First-principles data

Formula & Symmetry & System & Functional & Stiffness matrix element C33 [GPa] & Stiffness matrix element C44 [GPa] & Poisson's ratio from the Hill-averaged bulk and shear moduli & Polycrystalline longitudinal elastic wave velocity vl [km s⁻¹] & Polycrystalline shear wave velocity [km s⁻¹] & ΘD (elastic) [K] \\
\hline
PbC3 & P-4m2 & on the lattice of GeC3 & rev-vdW-DF2 & 705.5 & 157.1 & 0.358 & 7.324 & 3.446 & 560.4 \\